When VO2 (P21/c) is measured, the work function is 4.81 eV. At the GGA-PBEsol level, the (100) surface of VO2 [Cmcm] (8.4 Å film) shows a work function of 5.2 eV.

According to HSE, the hexagonal PdNi5(10-10) surface [P-62m] (7.5 Å thick film) (remark: doubtful) has a work function of 4.2 eV.

According to SCAN+rVV10, the orthorhombic Mg4La2PtAg(110) surface [Amm2] (7.8 Å thick film) has a work function of 3.6 eV.

At the MS-B86bl level, the (110) surface of TiAgAl2 [P4mm] (8.4 Å film) shows a work function of 4.0 eV.

At the SCAN+rVV10 level, the tetragonal Pt8Ge(100) surface [I4/mmm] (16.5 Å thick film) shows a work function of 5.3 eV.

According to HSE03, the cubic Ti3In(111) surface [Pm-3m] (11.9 Å thick film) has a work function of 4.3 eV.

At the GGA-PBEsol level, the tetragonal Ta2WMo(110) surface [P4/mmm] (4.5 Å thick film) shows a work function of 4.7 eV.

At the GAM level, a sheet of Hf3TiTe8 shows a work function of 4.7 eV.

According to r²SCAN, the tetragonal Ti2Ta5(100) surface [I4/mmm] (6.5 Å thick film) (remark: doubtful: the cells may differ in a second way, such as a distortion that only some of them made, so their differences needn't come from the stated change) has a work function of 3.8 eV.

At the vdW-DF-cx level, the tetragonal LaIrRhSb2(100) surface [P4/nmm] (9.1 Å thick film) shows a work function of 3.9 eV.

At the r²SCAN level, the monoclinic TiNbSi4(100) surface [C2/m] (20.4 Å thick film) shows a work function of 4.3 eV.

At the vdW-DF2 level, the trigonal Ti2AgCu3(11-20) surface [P3m1] (6.7 Å thick film) shows a work function of 4.4 eV.

According to r2SCAN+rVV10, the monoclinic Ti3Al7(110) surface [C2/m] (15.0 Å thick film) has a work function of 4.1 eV.

According to GGA-PBEsol, a (100) film of TiCoPtGa (about 10 Å thick, with In for the outermost Ga) has a work function of 4.3 eV.

According to MS-PBEl, the (10-10) surface of Hf3Ir2RhAl3 [P-62m] (18.6 Å film) has a work function of 4.1 eV.

According to LDA, the (110) surface of Ge3Se4 [C2/m] (14.3 Å film) has a work function of 5.1 eV.

According to rev-vdW-DF2, Zr substituting for Nb (ZrNb) in a sheet of NbSn3S8 (1 in every 4 substituted) has a work function of 6.1 eV.

According to HSE, a (110) film of YScAuAg (about 10 Å thick, with Zn for the outermost Ag) has a work function of 3.6 eV.

According to HSE, the monoclinic ScPd6Ga2(010) surface [C2/m] (4.5 Å thick film) has a work function of 4.4 eV.

At the GGA-PBEsol level, the orthorhombic Ti2ZnAl3(100) surface [Cmmm] (7.7 Å thick film) shows a work function of 4.2 eV.

At the HSE12s+SOC level, the rhombohedral BaMgAuZn(11-20) surface [R3m] (7.0 Å thick film) shows a work function of 3.0 eV.

According to mBEEF, the tetragonal Ca4Mg5Sc(110) surface [P4/mmm] (10.7 Å thick film) has a work function of 3.2 eV.

At the HSE level, the rhombohedral Sb4Te3(11-20) surface [R-3m] (10.8 Å thick film) shows a work function of 4.7 eV.

According to HSE, the rhombohedral InGaAs2(11-20) surface [R-3m] (5.8 Å thick film) has a work function of 4.4 eV.